DFT results

## an O vacancy with added H near the interface of amorphous HfO2 on amorphous Al2O3, 1.9 Å into the amorphous HfO2 from interface 1
HISS results
remark: one site in one model; the defect moves or rebonds away from this site; a lower structure may be missing; the passivant doesn't stay bonded at the defect; a nearby site is lower; a lower state of another sort isn't counted; includes a wider rearrangement of the stack; not checked against measurements
hydrogen binding energy (positive when bound, relative to the free atom) for E<sub>F</sub> at the top of the valence band of amorphous HfO<sub>2</sub>: 4.48 eV
E<sub>b</sub>(H) at E<sub>F</sub> = midgap of a-HfO<sub>2</sub> (vs. free H atom, E<sub>b</sub> > 0 means bound): 1.30 eV